harmonic transition-state theory on r²SCAN+rVV10//rev-vdW-DF2 predicts that the decomposition of surface-bound CH₂N to surface-bound HCN and hydrogen adatom on Mo(110) (remark: the same calculation in rev-vdW-DF2 missed its lab check on barriers) has a log10(k_f/s⁻¹) at 200 °C of 11.2, a log10(k_f/s⁻¹) at 300 °C of 11.5, a log10(k_f/s⁻¹) at 400 °C of 11.8 and a log10 of the reverse rate coefficient in s⁻¹ per surface site at 300 °C, for unit coverages of the reacting species of 3.0.
ωB97M-V//ωB97X-D3(BJ) predicts that the gas-phase dissociative electron attachment e⁻ + SnMe(OMe)2 → Sn(OMe)2⁻ + CH3 (remark: not checked against measurements) has a thermochemical reaction threshold ΔE(0 K) of 0.10 eV.
B2GP-PLYP-D3(BJ)//ωB97X-D3(BJ) predicts that the process e⁻ + AuCl(N₂) → AuCl⁻ + N₂ (DEA, gas phase) (remark: not checked against measurements) has a thermochemical reaction threshold ΔE(0 K) of -0.84 eV.
RPBE//rev-vdW-DF2 gives the splitting of an adsorbed Si₂ molecule into 2 Si adatoms on Rh(211) (remark: an adsorbate's atoms are at most weakly bonded to each other; the barrier may be too low, as DFT didn't follow the whole path) an E_a from the adsorbed reactant of 0.56 eV.
HSE06 ΔSCF predicts that an O atom (bonded to 3 Al at 1.75 to 1.98 Å; 2.6 Å from the defect's centre; 5.8 Å into the amorphous Al2O3 from the interface) at an O vacancy (charge 0; 4.5 Å into the amorphous Al2O3 from the interface) in a stack of Al2O3 on cation-terminated In0.5Ga0.5As(001) (remark: atoms' shifts narrowly missed their lab check; one small model of the interface; the alloy is an ordered stand-in) has an O 1s BE shift vs. the same atom without the defect of -0.36 eV.
PBEsol on r²SCAN+rVV10 geometries gives the 6-cation-layer brookite TiO₂(100) slab in vacuum (indexed on a 9.2 × 5.4 × 5.1 Å cell, with 4 H2O taken up on each face per 28 Å² cell) (remark: the same calculation in r2SCAN+rVV10 missed its lab check) a γ_surf (mean of both faces, relative to the crystal and free H2O at 0 K) of -1.12 J/m² and an E_ads per H₂O on the clean slab (negative if exothermic) of -0.924 eV.
HSE06 ΔSCF on r²SCAN+rVV10 geometries gives an N atom (in Cl4H5HfN3Ta; bonded to H, Ta and Hf) of the adsorbed product of the step Hf-N-H* + TaCl5 → Hf-N-TaCl4* + HCl (earlier: HfCl4 binds at N-H and loses Cl as HCl, then NH3 replaces the grafted group's Cl with NH2, releasing HCl (three times)) on β-Si3N4(0001) with 6.0 NH2 and 6.0 NH per nm² (coverage 0.67 per nm²) (remark: its lab check passed, but had no case like this; the product may have lower forms) a binding energy E_b of the nitrogen 1s level with respect to the vacuum level of the surface without adsorbates (calibrated to one measured line) of 400.02 eV and a binding energy offset of the nitrogen 1s photoemission peak from the substrate's own peak of -0.41 eV.
DFT-PBEsol predicts that Ca and Zr co-doped wurtzite AlN (8.33% and 8.33% of cation sites, respectively) ((0001) film at -1% biaxial strain, one quasi-random Al40Ca4Zr4N48 cell, single domain) (remark: not checked against measurements) has an elastic stiffness constant C11 of 317 GPa, an elastic stiffness constant C12 of 144 GPa, an elastic stiffness constant C13 of 118 GPa, an elastic stiffness constant C33 of 287 GPa and an elastic stiffness constant C44 of 86 GPa.